Within DFT (r2SCAN), B$_2$NiW (Cmcm) (remark: the magnetic order is undecided) is found to have a largest atomic magnetic moment of 0.19 μB, a saturation magnetisation μ_0M_s of 0.00 T, an absolute DOS spin polarization at E$_F$ of 0.00 % and an energy advantage of parallel spin alignment over the best alternative arrangement of -1 meV per magnetic atom. Fe$_5$Ge$_6$Mn$_7$ (Amm2) was studied in DFT (r2SCAN), where its largest atomic magnetic moment equals 3.38 μB, its saturation magnetisation μ_0M_s equals 1.58 T, its absolute DOS spin polarization at E$_F$ equals 64 % and its energy advantage of parallel spin alignment over the best alternative arrangement equals 33 meV per magnetic atom. Within DFT (r2SCAN), Co$_2$CuNi$_2$ (I4/mmm) is found to have a largest atomic magnetic moment of 1.99 μB, a saturation magnetisation μ_0M_s of 1.06 T, an absolute DOS spin polarization at E$_F$ of 58 % and an energy advantage of parallel spin alignment over the best alternative arrangement of 6 meV per magnetic atom. Within r²SCAN+rVV10, As$_{35}$Ga$_{18}$In$_{17}$MnSe (Pm) is found to have a largest atomic magnetic moment of 4.17 μB and an energy advantage of parallel spin alignment over the best alternative arrangement of -3 meV per magnetic atom.